Simulation summary

## Rb2HgGeSe4 (I-4)
DFT (PBEsol) results
hole effective mass (harmonic mean over directions): 0.622 m₀

## BeHg₃Te₃S (#160)
DFT (PBEsol) results
hole effective mass (harmonic mean over directions): 0.114 m₀
Voigt–Reuss–Hill shear modulus: 15.61 GPa
VRH Young's modulus: 42.17 GPa
highest Γ-point phonon frequency of the simulation cell: 526.2 cm⁻¹
mixing energy relative to BeHg₃Te₄ and BeHg₃S₄ in the P4̄3m structure: 20.75 meV atom⁻¹
Poisson's ratio (Voigt–Reuss–Hill average): 0.351

## BaPdH6 (R-3m)
HLE17 results
hole effective mass (harmonic mean over directions): 0.666 m₀

## ordered Ba₀.₅Sr₀.₂₅Ca₀.₂₅Se (#10)
TASK results
hole effective mass (harmonic mean over directions): 0.651 m₀

## Mg₂Zn₃HgO₆ (#5)
DFT (PBEsol) results
hole effective mass (harmonic mean over directions): 1.051 m₀
highest Γ-point phonon frequency of the simulation cell: 524.2 cm⁻¹

## ordered YInSe₁.₅S₁.₅ (#8)
rVV10 results
hole effective mass (harmonic mean over directions): 0.560 m₀
Voigt–Reuss–Hill shear modulus: 16.96 GPa
VRH Young's modulus: 44.35 GPa
highest Γ-point phonon frequency of the simulation cell: 324.5 cm⁻¹
mixing energy relative to YInSe₃ and YInS₃ in the P3m1 structure: 4.323 meV atom⁻¹
Poisson's ratio (Voigt–Reuss–Hill average): 0.307

## ScSbSeTe2 (C2/m)
DFT (LDA) results
hole effective mass (harmonic mean over directions): 0.384 m₀

## Cs₂ThSnS₄ (#10)
MGGAC results
remark: doubtful
hole effective mass (harmonic mean over directions): 0.516 m₀

## ordered Mg₀.₂₅Zn₀.₇₅S₀.₅Te₀.₅ (#160)
DFT (r2SCAN) results
hole effective mass (harmonic mean over directions): 0.310 m₀

## YAgTe₂ (#10)
rMS-RPBEl results
hole effective mass (harmonic mean over directions): 0.295 m₀

## In₃Ga₂AlSb₆ (#21)
DFT (r2SCAN) results
hole effective mass (harmonic mean over directions): 0.057 m₀

## Mg₃Hg₂ZnSe₆ (#156)
DFT (LDA) results
remark: doubtful: the gap is so narrow that the bands may be inverted
hole effective mass (harmonic mean over directions): 0.125 m₀

## Ba₂SrAl₂As₄ (#12)
DFT (r2SCAN) results
hole effective mass (harmonic mean over directions): 0.590 m₀
Voigt–Reuss–Hill shear modulus: 23.92 GPa
VRH Young's modulus: 59.90 GPa
Poisson's ratio (Voigt–Reuss–Hill average): 0.252
polycrystalline longitudinal elastic wave velocity v_l: 3.941 km s⁻¹

## Cs2CdH4 (I4/mmm)
DFT (PBEsol) results
hole effective mass (harmonic mean over directions): 1.180 m₀
Voigt–Reuss–Hill shear modulus: 10.48 GPa
VRH Young's modulus: 26.03 GPa
elastic modulus C11: 35.47 GPa
elastic modulus C12: 12.91 GPa

## CsKPH (#156)
DFT (r2SCAN) results
hole effective mass (harmonic mean over directions): 1.670 m₀

## ordered BaSe₀.₇₅Te₀.₂₅ (#47)
optB88-vdW results
hole effective mass (harmonic mean over directions): 0.460 m₀